Within GGA-PBEsol, a 5-atom platinum cluster adsorbed on θ-TaN(0001) whose next N sites are all filled by NH (remark: an idealized termination; the same calculation in r2SCAN+rVV10 missed its lab check; reactions weren't searched for, so a lower one may exist) is found to have a ΔE (surface-bond-breaking vs lowest-energy intact configuration) of -2.16 eV.

Within r2SCAN+rVV10, the reaction Ga* + 3 F* + 2 SiBr4(g) → GaFBr2(g) + 2 SiFBr3(g) at the added Ga atom (originally bonded to 6 F) on GaF3(01-12) with an extra GaF3 formula unit (2.01 nm² surface cell) (remark: this method missed its lab check on which materials etch) is found to have an energy change of the overall reaction per etched atom of 0.82 eV.

Within r2SCAN-D4/SMD//B3LYP-D4 with 12 explicit outer waters, the aqueous deprotonation with ligand loss [Sr(C6H5O2)(H2O)7]⁺ → [Sr(C6H4O2)(H2O)6] + H2O + H⁺ (ligand, in any protonation state: catecholate) (remark: the same calculation in ωB97M-V/SMD missed its lab check; the method's mean absolute error on like measurements is 2.6 log units) is found to have a dissociation constant (pKa, 25 °C) of 4.3.

the reaction (MeCp)* → cyclo[C(CH2)CHCHCHCH]* + H* on Si-terminated HfSi(210) (axes b < c < a) was studied in harmonic transition-state theory on RPBE//rev-vdW-DF2, where its log10(kf/s⁻¹) at 200 °C equals 0.0, its log10(kf/s⁻¹) at 300 °C equals 2.1, its log10(kf/s⁻¹) at 400 °C equals 3.7 and its log10 of the reverse rate constant in s⁻¹ at 300 °C, per site at unit coverages equals 6.5.

volume diffusion of fluorine in rhodium was studied in RPBE+D4 (remark: the same calculation in r2SCAN missed its lab check), where its migration energy of the substitutional fluorine–rhodium vacancy complex equals 1.86 eV and its ΔEm, F interstitial equals 0.79 eV.

Within r²SCAN, interfacial Te at coincident Cu(111)/Ru(0001) (A = 0.72 nm² per solute, coincidence lattice of 13:12 surface meshes, azimuthal rotation 16.1°, Ru strained by -2.7% and -2.7%) (remark: this method missed its lab check; an idealized interface, with no sites tried inside the Ru; the conductor would break within itself first) is found to have a change in ideal work of separation per segregant atom, Rice-Wang thermodynamic model, segregant on the Cu fracture surface (negative if embrittling) of -2.33 eV and an areal change in interface separation energy caused by the solute, solute left on the Cu surface of -0.52 J/m².

Within B3LYP-D4/C-PCM, the third transition state in the aqueous cleavage of the Si-Si bond of SiH(SiH3)2-SiH3 (a cluster model of silicon) by F⁻ (3 further explicit waters, etchant at 1 mol/L, associative path; at this point: Si-O forms and H transfer) is found to have a silicon–silicon separation along the bond to the leaving group of 4.311 angstrom, an imag. freq. (abs. value) of 861 cm-1, an internuclear distance of the nascent Si–O bond of 2.187 angstrom and an entering group–reaction centre–leaving group angle of 43 degrees.

CHCCCO on Ir(100) was studied in rev-vdW-DF2 (remark: this method missed its lab check), where its formation energy (gas-phase references: CH4, H2O, H2) equals 4.87 eV.